compound & system & theory & remark & result \\
\hline
aqueous cleavage of the Ga-O bond of Ga(OH)2(H2O)-OSn(OH)3 (a cluster model of an oxide of In, Ga, Zn or Sn, such as IGZO or ITO) by HF2⁻ & pathway with the entering group first bound to the metal, at 1 M etchant with 3 more explicit waters & ωB97M-V/SMD//B3LYP-D4 & this method missed its lab check; the metal has fewer neighbors than in many solids, so may react far more easily than its film; the metal may hold too few waters; ωB97M-V's barriers on metals are below measured ones; forms with a further bridge, which can be much lower, were left out & Gibbs free energy of activation ΔG‡ at 25 °C for the greatest climb from the reactants or any previously reached minimum 36.4 kJ mol⁻¹; log10 of the per-bond transition state theory rate in s⁻¹ at 25 °C in 1 M etchant 6.4 \\
the aqueous cleavage of the Sn-O bond of Sn(OH)3-OZn(OH)(H2O)2 (a cluster model of an oxide of In, Ga, Zn or Sn, such as IGZO or ITO) by H2O2 (keeping its O-O bond) & 3 further explicit waters, etchant at 1 mol/L, an alternative to the lowest path found, a path on which the metal first binds the new group & ωB97M-V/SMD//B3LYP-D4 & this method missed its lab check; the metal has fewer neighbors than in many solids, so may react far more easily than its film; the metal may hold too few waters; ωB97M-V's barriers on metals are below measured ones; forms with a further bridge, which can be much lower, were left out & Gibbs free energy of activation ΔG‡ at 25 °C for the greatest climb from the reactants or any previously reached minimum 51.3 kJ mol⁻¹ \\
Si-N bond scission by aqueous H3PO4 in SiF3-N(SiH3)2 (a model cluster for Si3N4) & 2 additional explicit H₂O, etchant at 1 mol L⁻¹, associative reaction path & LC-ωPBE-D3(BJ)/SMD//B3LYP-D4 & this method missed its lab check; ωB97M-V's Si-N barriers are far below those from measured etch rates & Gibbs free energy of activation ΔG‡ at 25 °C for the greatest climb from the reactants or any previously reached minimum 39.7 kJ mol⁻¹; log10 of the per-bond transition state theory rate in s⁻¹ at 25 °C in 1 M etchant 5.8 \\
aqueous cleavage of the Si-O bond of Si(OH)3-OH by F⁻ with NH4⁺ & reactants plus 3 explicit H2O, preformed etchant complex conc. 1 M, associative mechanism, alt. to lowest path found & DLPNO-CCSD(T)/CBS//B3LYP-D4 plus ωB97M-V/SMD solvation & this method missed its lab check; a structure keeps a stray imaginary mode & Gibbs free energy of activation ΔG‡ at 25 °C for the greatest climb from the reactants or any previously reached minimum 57.9 kJ mol⁻¹ \\
aqueous cleavage of the Si-O bond of Si(OH)2F-OH by HF2⁻ with NH4⁺ & microsolvated by 3 additional H2O, c(preassociated etchant) = 1 mol/L, associative path & LC-ωPBE-D3(BJ)/SMD//B3LYP-D4 & this method missed its lab check & Gibbs free energy of activation ΔG‡ at 25 °C for the greatest climb from the reactants or any previously reached minimum 35.1 kJ mol⁻¹; log10 of the reaction rate per bond in 1/s from the Eyring equation at 25 °C with the preassociated etchant complex at 1 M 6.6 \\
Si–O bond-breaking step in the wet etching of SiO2 (modeled by the SiF3-OSi(OH)3 cluster) by CH3COOH(aq) & 3 additional explicit H₂O, etchant at 1 mol L⁻¹, associative reaction path & r²SCAN-D4/SMD//B3LYP-D4 & this method missed its lab check & Gibbs free energy of activation ΔG‡ at 25 °C for the greatest climb from the reactants or any previously reached minimum 41.7 kJ mol⁻¹; log10 of the per-bond transition state theory rate in s⁻¹ at 25 °C in 1 M etchant 5.5 \\
Ti–O bond cleavage in Ti(OH)3-OTi(OH)3 (a cluster model of TiO2) by H3PO4 in aqueous solution & +1 explicit H₂O, etchant 1 mol/L, metal coordinates the incoming group first & ωB97M-V/SMD//B3LYP-D4 & this method missed its lab check; rough, as its top isn't a saddle; B3LYP-D4 and ωB97M-V disagree, so the saddle may be misplaced; the metal has fewer neighbors than in many solids, so may react far more easily than its film; the metal may hold too few waters; ωB97M-V's barriers on metals are below measured ones; forms with a further bridge, which can be much lower, were left out & Gibbs free energy of activation ΔG‡ at 25 °C for the greatest climb from the reactants or any previously reached minimum 48.4 kJ mol⁻¹; log10 of the per-bond transition state theory rate in s⁻¹ at 25 °C in 1 M etchant 4.3 \\
OH⁻ cleavage of Si-C in Si(OH)3-CF3(aq), a cluster model of a low-κ film as made or after plasma & 3 additional explicit H₂O, etchant at 1 mol L⁻¹, associative reaction path & ωB97M-V/C-PCM//B3LYP-D4 & this method missed its lab check & Gibbs free energy of activation ΔG‡ at 25 °C for the greatest climb from the reactants or any previously reached minimum 48.4 kJ mol⁻¹; log10 of the per-bond transition state theory rate in s⁻¹ at 25 °C in 1 M etchant 4.3 \\